Calculated properties

r2SCAN molecular dynamics run on molybdenum(IV) sulfide (MoS2), Mo primary knock-on atom (PKA), 2H polytype, bonded to 6 S, 150-atom supercell at 0 K, r2SCAN+rVV10 lattice, recoil along [-1 0.73 0.27 -0.02], 55° off a bond direction, passing 0.8 Å from the Mo atom 3.1 Å ahead (remark: not checked against measurements; from the kinematics of one head-on collision with a free atom) finished: threshold H ion energy for any lasting displacement damage = 996 eV, threshold He ion energy for any lasting displacement damage = 267 eV, threshold B ion energy for any lasting displacement damage = 113 eV, threshold F ion energy for any lasting displacement damage = 74.3 eV, threshold Ar ion energy for any lasting displacement damage = 49.4 eV, threshold As ion energy for any lasting displacement damage = 41.6 eV
r2SCAN molecular dynamics run on AlSb [F-43m], recoiling Sb atom, bonded to 4 Al, 144-atom cell at 0 K, kicked about 3° off [100], 52° from pointing at a bonded neighbour, on a line that passes 2.0 Å from the Al atom 4.7 Å ahead (remark: not checked against measurements; from the kinematics of one head-on collision with a free atom) finished: threshold H ion energy for any lasting displacement damage = 384 eV, threshold He ion energy for any lasting displacement damage = 101 eV, threshold B ion energy for any lasting displacement damage = 41.7 eV, threshold F ion energy for any lasting displacement damage = 26.8 eV, threshold Ar ion energy for any lasting displacement damage = 16.8 eV, threshold As ion energy for any lasting displacement damage = 13.3 eV